Calculated properties

grain-boundary Mo in fcc Ir, S11 (113)[1-10] symmetric tilt boundary, one solute atom per 0.86 nm² by r2SCAN (remark: this method missed its lab check) => ΔE_seg for the most stable segregation site, bulk Ir substitutional reference (negative = attractive) -0.04 eV
interfacial Th in the Ir(111)/Ti-TiN(111) coincidence interface (Ti-terminated TiN), substituting on the most open Ir site, one solute atom per 1.02 nm², matched at 16:13 surface cells, rotated by 13.9°, TiN strained by 0.8% and 0.8% by r2SCAN (remark: not checked against measurements; an idealized interface, with no sites tried inside the TiN) => segregation energy relative to a substitutional site in bulk Ir (negative = favorable segregation) 1.13 eV